Computed values

[DFT-LDA] A15 Mo3Si in Pm-3n: crystallographic density Dx = 9.245 g/cm^3, mean nearest-neighbour distance = 2.492 Å, lattice parameter along the a axis = 4.842 Å, Si–neighbour distance averaged over the 12 closest atoms = 2.707 Å; vs experiment: density 8.97 g/cm³ (cubic, theoretical density), a = 4.9 Å (A15)
[r²SCAN] ZrSnO4 in #14: Zr–neighbour distance averaged over the 6 closest atoms = 2.106 Å
[r2SCAN+D3(BJ)] In3GaTeSeS2 in P3m1, 3 + 3 superlattice: V/N = 28.2 Å^3/atom
[GW (G₀W₀@PBE)] CuAu-ordered Ga2PAs in P-4m2: calculated band gap = 1.69 eV; vs experiment: GaP0.5As0.5 (alloy, F-43m): band gap 2.05 eV
[MEAM (force field)] Fe2Ni2Co in #83, periodic 1/1 multilayer: V/N = 11.4 Å^3/atom
[GGA-PBEsol] LiAg in #166, periodic 2/2 multilayer: crystallographic density Dx = 5.756 g/cm^3, mean nearest-neighbour distance = 2.743 Å, lattice parameter along the a axis = 2.852 Å, lattice parameter c = 28.21 Å, Li–neighbour distance averaged over the 12 closest atoms = 2.881 Å, Ag–neighbour distance averaged over the 12 closest atoms = 2.843 Å; vs experiment: LiAg (CsCl type, Pm-3m): density 5.99 g/cm³
[PBE+D3] In3NAs2 in Imm2: V/N = 24.0 Å^3/atom
[GGA-PBE] K4Cl2IBr in #13, periodic 2/2 multilayer: average electron effective mass = 0.41 m_e
[vdW-DF-cx] Zn3Cd3S2Se2Te2 in #6, periodic 1/1 multilayer: harmonic average of the effective mass of holes over crystal directions = 0.295 m_e
[GGA-PBEsol] Ag2PdSn in #31: calculated band gap = 0.00 eV
[SevenNet-0 (machine-learned potential)] Bi2FeRuO6 in #146, periodic 1/1 multilayer: Debye temperature (elastic) = 253.9 K
[r²SCAN] PdPtAu2 in #187, periodic 1/1 multilayer: E_f = 0.00 eV per atom
[PBE+D3(BJ)] RbSnBr3 in #221: V/N = 38.4 Å^3/atom
[r2SCAN+rVV10] PtSSe, 2D form, 2L, θ = 180°, Se atop S (remark: doubtful): IP = 6.61 eV
[LAK] Ga2AlInSb4 in #25, periodic 1/1 multilayer: harmonic average of the effective mass of holes over crystal directions = 0.061 m_e
[PBE+D3(BJ)] PtPdTe2Se2 in #3, periodic 2/2 multilayer: electronic density of states near the Fermi level (within about 0.4 eV) = 0.404 states/eV per atom